Calculated properties

Crystal, Space group, Case, Method, Remark, Result
ordered PtS0.5Se0.75Te0.75, "Pm, monoclinic", "I-for-Te substitution (ITe) (site 2 of 3), 16.7% I-doped", DFT-r2SCAN, -, mean density of states in a window of roughly ±0.4 eV centred on EF 0.307 states/eV per atom
Cs3H2F, "I4/mmm, tetragonal", -, DFT-HSE06, -, unit cell dimension a 4.426 Å; c-axis lattice parameter 18.77 Å; density ρ 3.790 g/cm3; mean NN distance 3.083 Å; minimum nearest-neighbour distance 3.055 Å
Ni4Ti, "I4/m, tetragonal", -, DFT-PBEsol, without LO-TO splitting, highest Γ-point phonon frequency 261 cm-1
PtNi4Cu4, I4/mmm, -, DFT (LDA), -, mean density of states in a window of roughly ±0.2 eV centred on EF 1.127 states/eV per atom
NbZr3HfN5, "R3m, rhombohedral", "neutral vacant Zr site (VZr) (site 1 of 3), 30-atom host supercell, chemical potentials taken from the elemental phases", DFT-r2SCAN, -, formation enthalpy 2.08 eV
Nb2Se, P4/nmm, -, HSE06+D3(BJ), -, calculated band gap 0.00 eV
Si11C, "P-4m2, tetragonal", "neutral vacant Si site (VSi) (site 5 of 6), 48-site supercell, μ_Si at the Si-rich limit", optB86b-vdW, doubtful: it includes the strain energy of another functional's geometry, formation enthalpy 3.00 eV
Zn4Ni11CoC2, "Fmmm, orthorhombic", -, optPBE-vdW, doubtful: it includes the strain energy of another functional's geometry, formation energy from the elements -0.08 eV/atom